Simulation summary

At the PBEsol on rescaled r2SCAN geometries level, Ar bound to the Ta vacancy in cubic TaC (Fm-3m) (remark: not checked against measurements; the small cell strains the interstitial, raising its energy) shows a log₁₀ cv for 50% Ar trapping at 100 °C (cv in vacancies per host atom) of -84.7, a log₁₀ cv for 50% Ar trapping at 400 °C (cv in vacancies per host atom) of -46.4 and a log₁₀ cv for 50% Ar trapping at 800 °C (cv in vacancies per host atom) of -28.7.

At the r2SCAN+rVV10 on rescaled r2SCAN geometries level, Ar bound to the Ru vacancy in tetragonal Al3Ru2 (I4/mmm) (remark: not checked against measurements; the small cell strains the interstitial, raising its energy) shows a log₁₀ cv for 50% Ar trapping at 100 °C (cv in vacancies per host atom) of -69.1, a log₁₀ cv for 50% Ar trapping at 400 °C (cv in vacancies per host atom) of -38.8 and a log₁₀ cv for 50% Ar trapping at 800 °C (cv in vacancies per host atom) of -24.7.

At the r2SCAN on rescaled RPBE geometries level, vacancy-trapped argon in cubic Co (Fm-3m) (FM spin configuration) (remark: not checked against measurements; the small cell strains the interstitial, raising its energy; this functional tends to overestimate metals' moments) shows a log₁₀ cv for 50% Ar trapping at 100 °C (cv in vacancies per host atom) of -68.8, a log₁₀ cv for 50% Ar trapping at 400 °C (cv in vacancies per host atom) of -38.6 and a log₁₀ cv for 50% Ar trapping at 800 °C (cv in vacancies per host atom) of -24.5.

According to r²SCAN, Ar bound to the Al vacancy in cubic AlCo (Pm-3m) (remark: not checked against measurements; run without spin, though r2SCAN would give the crystal moments; the small cell strains the interstitial, raising its energy) has a log₁₀ cv for 50% Ar trapping at 100 °C (cv in vacancies per host atom) of -95.1, a log₁₀ cv for 50% Ar trapping at 400 °C (cv in vacancies per host atom) of -52.7 and a log₁₀ cv for 50% Ar trapping at 800 °C (cv in vacancies per host atom) of -33.1.

According to r²SCAN, Ar bound to the Si vacancy in cubic Ni3Si (Pm-3m) (remark: not checked against measurements; the lowest interstitial has a host atom off its site, which may take a high barrier to reach; in the undisturbed crystal it would dissolve less, bind to vacancies more strongly and perhaps move faster; the small cell strains the interstitial, raising its energy) has a log₁₀ cv for 50% Ar trapping at 100 °C (cv in vacancies per host atom) of -87.9, a log₁₀ cv for 50% Ar trapping at 400 °C (cv in vacancies per host atom) of -48.3 and a log₁₀ cv for 50% Ar trapping at 800 °C (cv in vacancies per host atom) of -29.9.